CsCu2VTe4 (space group #40) / r2SCAN meta-GGA / formation enthalpy: -0.56 eV/atom